First-principles data

aqueous [Bi(C6H4O2)(OH)(H2O)2], roughly square pyramidal, singlet, ligand bound by 2 phenolic O; ligand, in any protonation state: catecholate | ωB97M-V/SMD//B3LYP-D4 with no outer waters | lowest Wiberg bond order from Bi to the ligand's phenolic O: 0.52 | highest Wiberg bond order from Bi to the ligand's phenolic O: 0.53 | Wiberg bond order from Bi to hydroxide: 0.65 | lowest Wiberg bond order from Bi to water: 0.14 | highest Wiberg bond order from Bi to water: 0.15